Simulation summary

When rhombohedral CuS (copper(II) sulfide) [#166] (spin-orbit: if heavy) is calculated with anisotropic Eliashberg theory in r²SCAN, the Tc (anisotropic Eliashberg, r2SCAN, any SOC correction included) is 1.6 K.
We ran anisotropic Eliashberg theory in r²SCAN on tetragonal Ti4MoC5 [#87] (spin-orbit: if heavy) and found that its Tc (anisotropic Eliashberg, r2SCAN, any SOC correction included) is 6.3 K.
We ran anisotropic Eliashberg theory in r²SCAN on NbGe2 [Pnma] and found that its Tc (anisotropic Eliashberg, r2SCAN, any SOC correction included) is 3.9 K.
We ran anisotropic Eliashberg theory in r²SCAN on tetragonal Ba2ZnGa7 [#115] and found that its Tc (anisotropic Eliashberg, r2SCAN, any SOC correction included) is 0.1 K.